Relaxed structures from a DFT study of SiMe2(NMe2)2 adsorbed on hydroxylated monoclinic HfO2(001), with 7.6 bridging OH per nm²

They can include metastable forms and reference structures, such as a clean host or a free molecule. Learned potentials proposed many of the starting structures, and made any amorphous part.

A slab (C6H34Hf32N2O72Si), relaxed in r2SCAN+rVV10 with the first 36 atoms held:
147
Lattice="10.179 0 0 0 10.3684 0 0 0 32" pbc="T T F"
H 3.292 1.962 5
H 8.381 1.962 5.001
H 3.289 7.146 5
H 8.379 7.145 5
O 3.831 1.323 5.473
O 8.92 1.323 5.473
O 3.829 6.508 5.472
O 8.919 6.507 5.472
H 0.565 0.193 5.641
H 5.654 0.192 5.641
H 0.564 5.377 5.64
H 5.653 5.374 5.643
O 4.339 3.885 5.775
O 9.429 3.885 5.775
O 4.34 9.069 5.774
O 9.429 9.069 5.774
O 1.188 0.791 6.1
O 6.277 0.791 6.099
O 1.187 5.975 6.099
O 6.276 5.973 6.1
Hf 2.993 4.966 6.691
Hf 8.083 4.966 6.691
Hf 2.994 10.15 6.691
Hf 8.083 10.15 6.691
Hf 5.069 2.405 6.925
Hf 10.159 2.406 6.925
Hf 5.069 7.59 6.924
Hf 10.158 7.59 6.924
O 1.733 3.438 7.218
O 6.823 3.437 7.218
O 1.733 8.621 7.218
O 6.823 8.621 7.218
O 3.591 1.225 8.029
O 8.681 1.225 8.029
O 3.591 6.409 8.028
O 8.681 6.409 8.028
O 4.033 3.887 8.314
O 9.124 3.888 8.313
O 4.035 9.072 8.309
O 9.123 9.072 8.312
O 0.815 1.644 8.836
O 5.904 1.644 8.835
O 0.815 6.827 8.835
O 5.904 6.828 8.836
Hf 2.462 2.771 9.204
Hf 7.553 2.771 9.203
Hf 2.463 7.956 9.2
Hf 7.553 7.955 9.203
Hf 4.699 0.217 9.655
Hf 9.787 0.218 9.656
Hf 4.7 5.4 9.655
Hf 9.79 5.402 9.656
O 1.298 4.258 9.949
O 6.388 4.257 9.948
O 1.296 9.443 9.945
O 6.389 9.447 9.943
O 3.128 1.327 10.599
O 8.217 1.327 10.598
O 3.13 6.51 10.594
O 8.22 6.51 10.598
O 3.622 3.837 10.883
O 8.714 3.838 10.88
O 3.622 9.021 10.865
O 8.712 9.023 10.876
O 0.358 0.904 11.536
O 5.447 0.901 11.539
O 0.363 6.087 11.534
O 5.45 6.082 11.533
Hf 2.057 4.948 11.823
Hf 7.145 4.948 11.821
Hf 2.055 10.134 11.815
Hf 7.146 10.134 11.818
Hf 4.286 2.398 12.281
Hf 9.379 2.403 12.276
Hf 4.288 7.584 12.262
Hf 9.378 7.583 12.274
O 0.867 3.503 12.628
O 5.951 3.505 12.628
O 0.859 8.694 12.625
O 5.957 8.681 12.611
O 2.705 1.283 13.178
O 7.802 1.283 13.173
O 2.719 6.471 13.165
O 7.796 6.466 13.172
O 8.262 3.95 13.443
O 3.176 9.137 13.411
O 8.262 9.133 13.438
O 3.174 3.953 13.451
O 4.991 1.767 14.281
O 10.088 1.761 14.284
O 4.995 6.946 14.27
O 10.078 6.948 14.264
Hf 6.763 2.761 14.543
Hf 1.689 7.942 14.536
Hf 6.762 7.946 14.533
Hf 1.679 2.76 14.554
Hf 3.743 0.194 14.788
Hf 8.834 0.212 14.79
Hf 3.744 5.405 14.798
Hf 8.835 5.402 14.794
O 0.482 4.402 15.329
O 5.575 4.397 15.339
O 0.474 9.59 15.337
O 5.602 9.62 15.29
O 2.398 1.286 15.73
O 7.474 1.282 15.721
H 1.117 5.071 15.682
O 2.312 6.411 15.686
O 7.471 6.474 15.719
H 1.117 10.223 15.724
H 6.223 10.27 15.688
H 6.198 5.017 15.773
O 2.954 8.98 15.914
O 2.937 3.843 16.018
O 8.013 3.844 16.002
O 8.011 9.024 16.002
H 3.513 3.175 16.399
H 8.567 3.196 16.443
H 8.575 8.356 16.402
H 3.274 8.535 16.762
H 0.205 6.804 17.019
H 5.16 6.682 17.167
H 5.684 8.924 17.741
H 3.671 5.916 17.79
H 0.119 8.373 17.827
C 4.459 6.638 18.012
C 0.133 7.297 18.003
H 1.465 4.942 18.139
N 3.878 7.959 18.239
H 1.795 10.143 18.241
H 9.352 7.002 18.449
C 4.932 8.935 18.534
H 4.511 9.941 18.582
H 5.04 6.277 18.874
N 1.238 6.924 18.854
C 1.296 5.491 19.076
Si 2.476 8.009 19.328
C 1.839 9.759 19.265
H 0.356 5.131 19.515
H 5.444 8.727 19.485
H 0.839 9.822 19.701
H 2.485 0.06 19.837
H 2.103 5.237 19.764
C 3.062 7.548 21.043
H 3.538 6.566 21.077
H 3.796 8.273 21.404
H 2.23 7.537 21.75

A slab (C6H34Hf32N2O72Si), relaxed in r2SCAN+rVV10 with the first 36 atoms held:
147
Lattice="10.179 0 0 0 10.3684 0 0 0 32" pbc="T T F"
H 3.292 1.962 5
H 8.381 1.962 5.001
H 3.289 7.146 5
H 8.379 7.145 5
O 3.831 1.323 5.473
O 8.92 1.323 5.473
O 3.829 6.508 5.472
O 8.919 6.507 5.472
H 0.565 0.193 5.641
H 5.654 0.192 5.641
H 0.564 5.377 5.64
H 5.653 5.374 5.643
O 4.339 3.885 5.775
O 9.429 3.885 5.775
O 4.34 9.069 5.774
O 9.429 9.069 5.774
O 1.188 0.791 6.1
O 6.277 0.791 6.099
O 1.187 5.975 6.099
O 6.276 5.973 6.1
Hf 2.993 4.966 6.691
Hf 8.083 4.966 6.691
Hf 2.994 10.15 6.691
Hf 8.083 10.15 6.691
Hf 5.069 2.405 6.925
Hf 10.159 2.406 6.925
Hf 5.069 7.59 6.924
Hf 10.158 7.59 6.924
O 1.733 3.438 7.218
O 6.823 3.437 7.218
O 1.733 8.621 7.218
O 6.823 8.621 7.218
O 3.591 1.225 8.029
O 8.681 1.225 8.029
O 3.591 6.409 8.028
O 8.681 6.409 8.028
O 4.034 3.887 8.308
O 9.125 3.888 8.308
O 4.038 9.072 8.309
O 9.121 9.072 8.317
O 0.81 1.647 8.84
O 5.904 1.647 8.84
O 0.813 6.83 8.839
O 5.899 6.835 8.838
Hf 2.463 2.77 9.198
Hf 7.556 2.772 9.202
Hf 2.465 7.955 9.199
Hf 7.548 7.959 9.208
Hf 4.711 0.211 9.658
Hf 9.786 0.217 9.657
Hf 4.697 5.4 9.651
Hf 9.786 5.402 9.655
O 1.295 4.261 9.94
O 6.393 4.268 9.931
O 1.301 9.45 9.931
O 6.4 9.449 9.955
O 3.135 1.324 10.592
O 8.214 1.323 10.608
O 3.126 6.509 10.595
O 8.213 6.513 10.6
O 3.615 3.838 10.862
O 8.713 3.827 10.865
O 3.629 9.017 10.865
O 8.714 9.025 10.897
O 0.356 0.89 11.539
O 5.448 0.884 11.55
O 0.342 6.073 11.546
O 5.446 6.076 11.533
Hf 2.046 4.947 11.81
Hf 7.151 4.953 11.804
Hf 2.05 10.122 11.806
Hf 7.164 10.14 11.851
Hf 4.27 2.392 12.252
Hf 9.373 2.389 12.278
Hf 4.297 7.583 12.263
Hf 9.37 7.59 12.288
O 0.863 3.488 12.618
O 5.948 3.496 12.585
O 0.883 8.649 12.589
O 5.983 8.664 12.611
O 2.687 1.272 13.151
O 7.81 1.299 13.201
O 2.716 6.46 13.161
O 7.792 6.469 13.181
O 3.166 3.944 13.422
O 8.264 3.961 13.402
O 3.177 9.119 13.413
O 8.282 9.174 13.5
O 4.952 1.782 14.238
O 10.07 1.776 14.312
O 10.074 6.947 14.284
O 4.995 6.952 14.277
Hf 1.671 2.759 14.529
Hf 6.744 2.756 14.479
Hf 1.676 7.93 14.515
Hf 6.779 7.944 14.54
Hf 3.753 0.197 14.749
Hf 3.74 5.397 14.77
Hf 8.835 5.366 14.785
Hf 8.82 0.261 14.951
O 0.514 9.582 15.236
O 0.519 4.443 15.297
O 5.562 4.422 15.293
O 5.575 9.598 15.274
H 6.205 10.33 15.55
H 6.211 5.078 15.638
H 1.134 10.232 15.631
O 7.239 1.209 15.688
O 2.416 1.271 15.692
H 1.142 5.096 15.689
O 7.481 6.44 15.729
O 2.382 6.458 15.712
O 8.034 3.74 15.87
O 2.938 3.827 15.99
O 2.93 9.016 15.979
O 8.013 8.976 16.034
H 3.533 3.16 16.343
H 8.582 8.282 16.378
H 3.495 8.355 16.389
H 7.88 3.38 16.785
H 9.89 2.851 17.132
H 1.118 1.778 17.236
H 5.553 2.011 17.454
N 9.453 0.826 17.609
H 0.916 9.845 17.598
H 6.212 10.074 17.608
C 0.153 2.02 17.678
H 5.595 3.756 17.746
C 5.881 2.782 18.152
H 9.581 9.161 18.206
C 0.026 10.056 18.19
N 7.337 2.726 18.314
Si 8.012 1.129 18.639
H 7.53 4.792 18.629
C 6.72 10.169 18.563
H 0.347 2.33 18.715
H 7.174 9.2 18.783
H 5.349 2.641 19.104
C 7.787 3.853 19.134
H 0.355 10.269 19.214
H 8.868 3.829 19.265
H 5.981 10.366 19.346
H 7.319 3.864 20.127
C 8.578 1.148 20.434
H 9.454 1.765 20.64
H 8.791 0.139 20.79
H 7.758 1.536 21.047

A slab (C6H34Hf32N2O72Si), relaxed in r2SCAN+rVV10 with the first 36 atoms held:
147
Lattice="10.179 0 0 0 10.3684 0 0 0 32" pbc="T T F"
H 3.292 1.962 5
H 8.381 1.962 5.001
H 3.289 7.146 5
H 8.379 7.145 5
O 3.831 1.323 5.473
O 8.92 1.323 5.473
O 3.829 6.508 5.472
O 8.919 6.507 5.472
H 0.565 0.193 5.641
H 5.654 0.192 5.641
H 0.564 5.377 5.64
H 5.653 5.374 5.643
O 4.339 3.885 5.775
O 9.429 3.885 5.775
O 4.34 9.069 5.774
O 9.429 9.069 5.774
O 1.188 0.791 6.1
O 6.277 0.791 6.099
O 1.187 5.975 6.099
O 6.276 5.973 6.1
Hf 2.993 4.966 6.691
Hf 8.083 4.966 6.691
Hf 2.994 10.15 6.691
Hf 8.083 10.15 6.691
Hf 5.069 2.405 6.925
Hf 10.159 2.406 6.925
Hf 5.069 7.59 6.924
Hf 10.158 7.59 6.924
O 1.733 3.438 7.218
O 6.823 3.437 7.218
O 1.733 8.621 7.218
O 6.823 8.621 7.218
O 3.591 1.225 8.029
O 8.681 1.225 8.029
O 3.591 6.409 8.028
O 8.681 6.409 8.028
O 4.033 3.886 8.313
O 9.124 3.888 8.313
O 4.035 9.072 8.31
O 9.123 9.071 8.312
O 0.815 1.643 8.835
O 5.904 1.644 8.835
O 0.815 6.826 8.834
O 5.904 6.828 8.835
Hf 2.463 2.771 9.204
Hf 7.553 2.771 9.202
Hf 2.463 7.956 9.201
Hf 7.553 7.955 9.203
Hf 4.699 0.217 9.655
Hf 9.788 0.217 9.656
Hf 4.7 5.4 9.654
Hf 9.789 5.402 9.655
O 1.297 4.257 9.95
O 6.388 4.257 9.946
O 1.296 9.441 9.948
O 6.389 9.446 9.944
O 3.129 1.327 10.598
O 8.218 1.327 10.598
O 3.13 6.51 10.595
O 8.22 6.51 10.597
O 3.622 3.837 10.88
O 8.713 3.838 10.878
O 3.623 9.022 10.868
O 8.713 9.023 10.878
O 0.361 0.905 11.534
O 5.448 0.9 11.539
O 0.364 6.09 11.534
O 5.451 6.082 11.531
Hf 2.056 4.948 11.821
Hf 7.146 4.948 11.818
Hf 2.057 10.135 11.817
Hf 7.145 10.131 11.819
Hf 4.286 2.398 12.279
Hf 9.378 2.4 12.274
Hf 4.289 7.584 12.264
Hf 9.38 7.585 12.277
O 0.861 3.508 12.63
O 5.95 3.507 12.628
O 0.86 8.698 12.632
O 5.959 8.678 12.611
O 2.709 1.283 13.175
O 7.799 1.281 13.172
O 2.716 6.472 13.167
O 7.8 6.464 13.171
O 8.262 3.946 13.44
O 3.172 3.952 13.444
O 3.181 9.138 13.418
O 8.261 9.129 13.441
O 4.99 1.773 14.281
O 10.088 1.757 14.276
O 4.999 6.94 14.264
O 10.084 6.945 14.271
Hf 6.764 2.763 14.54
Hf 1.692 7.943 14.542
Hf 6.762 7.942 14.538
Hf 1.677 2.761 14.551
Hf 3.745 0.197 14.792
Hf 8.836 0.21 14.789
Hf 3.741 5.404 14.791
Hf 8.84 5.398 14.789
O 0.483 4.398 15.342
O 5.572 4.401 15.342
O 5.606 9.618 15.283
O 0.464 9.575 15.35
O 2.375 1.28 15.719
O 7.486 1.288 15.721
H 1.115 5.056 15.717
O 2.326 6.417 15.698
O 7.487 6.473 15.719
H 1.109 10.211 15.73
H 6.219 10.255 15.709
H 6.197 5.019 15.776
O 2.953 8.987 15.913
O 2.946 3.839 16.008
O 8.01 3.843 15.999
O 8.008 9.028 16.009
H 3.556 3.188 16.367
H 8.564 3.192 16.436
H 8.583 8.37 16.409
H 3.208 8.614 16.814
H 5.421 1.646 17.174
H 4.879 6.687 17.203
H 5.705 8.216 17.53
H 3.761 1.64 17.823
H 1.966 0.28 18.031
C 5.042 7.466 17.959
H 7.082 0.083 18.133
C 4.813 1.521 18.082
H 2.669 6.289 18.072
N 3.764 8.066 18.328
N 5.049 0.222 18.679
H 5.098 2.341 18.759
C 2.849 7.042 18.843
H 5.549 6.981 18.806
C 6.448 0.024 19.025
C 2.158 0.024 19.076
H 1.888 7.489 19.103
Si 3.811 9.563 19.276
H 1.349 9.743 19.419
H 6.6 9.413 19.48
H 6.794 0.785 19.74
H 2.11 0.943 19.664
H 3.251 6.545 19.738
C 4.135 9.108 21.062
H 5.048 8.519 21.18
H 3.314 8.518 21.475
H 4.24 10.005 21.677

A slab (C6H34Hf32N2O72Si), relaxed in r2SCAN+rVV10 with the first 36 atoms held:
147
Lattice="10.179 0 0 0 10.3684 0 0 0 32" pbc="T T F"
H 3.292 1.962 5
H 8.381 1.962 5.001
H 3.289 7.146 5
H 8.379 7.145 5
O 3.831 1.323 5.473
O 8.92 1.323 5.473
O 3.829 6.508 5.472
O 8.919 6.507 5.472
H 0.565 0.193 5.641
H 5.654 0.192 5.641
H 0.564 5.377 5.64
H 5.653 5.374 5.643
O 4.339 3.885 5.775
O 9.429 3.885 5.775
O 4.34 9.069 5.774
O 9.429 9.069 5.774
O 1.188 0.791 6.1
O 6.277 0.791 6.099
O 1.187 5.975 6.099
O 6.276 5.973 6.1
Hf 2.993 4.966 6.691
Hf 8.083 4.966 6.691
Hf 2.994 10.15 6.691
Hf 8.083 10.15 6.691
Hf 5.069 2.405 6.925
Hf 10.159 2.406 6.925
Hf 5.069 7.59 6.924
Hf 10.158 7.59 6.924
O 1.733 3.438 7.218
O 6.823 3.437 7.218
O 1.733 8.621 7.218
O 6.823 8.621 7.218
O 3.591 1.225 8.029
O 8.681 1.225 8.029
O 3.591 6.409 8.028
O 8.681 6.409 8.028
O 4.033 3.887 8.312
O 9.125 3.888 8.309
O 4.033 9.073 8.314
O 9.128 9.072 8.307
O 0.815 1.646 8.839
O 5.897 1.653 8.842
O 0.812 6.831 8.836
O 5.9 6.835 8.843
Hf 2.465 2.77 9.205
Hf 7.554 2.77 9.198
Hf 2.459 7.959 9.204
Hf 7.555 7.957 9.199
Hf 4.697 0.218 9.656
Hf 9.798 0.212 9.658
Hf 4.697 5.4 9.655
Hf 9.788 5.4 9.652
O 1.302 4.262 9.941
O 6.389 4.264 9.937
O 6.399 9.464 9.92
O 1.308 9.45 9.953
O 3.125 1.326 10.609
O 8.223 1.326 10.594
O 3.126 6.514 10.596
O 8.218 6.509 10.595
O 3.621 3.829 10.88
O 8.709 3.838 10.867
O 3.624 9.028 10.882
O 8.721 9.017 10.863
O 0.359 0.892 11.55
O 5.439 0.882 11.549
O 0.363 6.079 11.53
O 5.429 6.059 11.544
Hf 2.059 4.947 11.812
Hf 7.138 4.946 11.81
Hf 2.072 10.14 11.844
Hf 7.144 10.126 11.803
Hf 4.282 2.388 12.289
Hf 9.362 2.396 12.261
Hf 4.287 7.593 12.266
Hf 9.386 7.582 12.263
O 5.997 8.621 12.544
O 0.858 3.504 12.611
O 5.955 3.484 12.612
O 0.893 8.668 12.611
O 2.709 1.292 13.204
O 7.778 1.276 13.157
O 2.711 6.471 13.169
O 7.806 6.458 13.159
O 8.254 3.945 13.428
O 3.176 3.952 13.442
O 8.273 9.125 13.41
O 3.21 9.16 13.473
O 4.959 1.808 14.318
O 10.046 1.781 14.254
O 10.083 6.942 14.268
O 4.985 6.963 14.262
Hf 1.652 2.754 14.515
Hf 6.745 2.771 14.533
Hf 1.695 7.941 14.529
Hf 6.766 7.933 14.496
Hf 8.827 0.205 14.755
Hf 3.743 5.407 14.77
Hf 8.829 5.394 14.778
Hf 3.728 0.238 14.917
O 5.638 9.631 15.118
O 5.597 4.453 15.288
O 0.46 9.588 15.28
O 0.461 4.404 15.351
H 6.235 10.294 15.529
H 1.108 5.119 15.593
H 1.095 10.307 15.556
O 2.174 1.221 15.703
O 7.48 1.277 15.702
H 6.218 5.098 15.694
O 2.307 6.385 15.702
O 7.475 6.469 15.709
O 2.953 3.791 15.937
O 2.934 8.952 15.939
O 8.005 3.834 15.996
O 8.007 9.018 15.978
H 8.573 8.336 16.349
H 8.595 3.174 16.369
H 2.558 3.984 16.79
H 2.592 9.127 16.855
H 4.453 2.692 17.224
H 6.046 1.911 17.266
H 6.36 10.115 17.474
N 4.428 0.611 17.629
C 5.063 1.951 17.736
H 1.539 2.216 17.712
H 5.06 8.958 17.727
H 0.32 0.153 17.924
H 0.195 8.765 17.927
C 5.426 9.947 18.006
H 2.118 7.4 18.468
N 2.081 9.502 18.477
C 0.626 9.621 18.454
C 1.997 2.092 18.691
Si 3.051 0.562 18.773
H 5.221 2.262 18.78
H 2.605 2.971 18.921
H 3.564 8.149 19.14
C 2.479 8.23 19.084
H 5.657 9.964 19.079
H 1.213 2.035 19.451
H 0.198 9.644 19.467
H 2.072 8.117 20.098
C 3.704 0.467 20.531
H 4.425 1.258 20.751
H 4.171 9.883 20.783
H 2.858 0.604 21.211
